crystal & case & theory & remark & Hf 4f7/2 BE shift from the substrate signal [eV] \\
\hline
bare monoclinic HfO2(-111) & surface Hf atom (bonded to H and 6 O; 0.9 Å below the adsorbate-free surface's top heavy atom; one of 2 alike) beside intact adsorbed SiH4, coverage 0.76 per nm² & HSE06 ΔSCF on r²SCAN+rVV10 geometries & its lab check passed, but had no case like this; at best metastable, as a reacted form is lower; less sure for a transition metal in a compound & -0.10 \\